First-principles data

[DFT-LDA] orthorhombic KAlSeTe (I212121, no. 24), +1.2% uniaxial strain parallel to [010]: energy difference ΔE with respect to the unstrained lattice = 0.589 meV/atom, uniaxial tensile stress (negative in compression) = 0.517 GPa
[DD-r2SCANH+SOC] RhSbSe (P213): computed band gap = 1.0 eV